{"compound": "La2O6W", "space_group": "Pbca", "method": "r²SCAN+rVV10", "density ρ [g/cm^3]": 7.47, "cohesive energy Ec [eV/atom]": 7.07}
{"compound": "Al2BMn3", "space_group": "P4_132", "method": "r2SCAN", "net spin moment [μB/atom]": 1.29}
{"compound": "CuFeMnO3(10-1)", "space_group": "P2_1/m", "method": "r2SCAN", "surface energy per unit area [J/m2]": 0.72}
{"compound": "niobium dioxyfluoride", "space_group": "Cc", "system": "non-spin-polarized", "experiment": "NbO2F (ReO3 type, Pm-3m): optical gap 3.1 eV (diffuse reflectance)", "method": "r²SCAN+U+rVV10", "computed smallest valence-to-conduction band separation at the same k-point [eV]": 2.87}
{"compound": "ITe2Tl5(001)", "space_group": "I4/mcm", "system": "same facet, different termination", "method": "r²SCAN+rVV10", "surface energy per unit area [J/m2]": 0.34}
{"compound": "Mg9CoPd2Au6", "space_group": "P-31m", "method": "r2SCAN", "net spin moment [μB/atom]": 0.10}
{"compound": "O6TiV2", "space_group": "C2/m", "method": "r²SCAN+U", "formation enthalpy [eV/atom]": -2.74}
{"compound": "FMn2N", "space_group": "P4/nmm", "method": "r2SCAN", "formation enthalpy [eV/atom]": -1.24}